{"formula": "gaseous SeMe(CF3)⁻", "case": "doublet, in loosely held pieces, anion of: methyl(trifluoromethyl)selenium", "xc": "ωB97X-D3(BJ)", "closest Se-C distance [angstrom]": 1.906}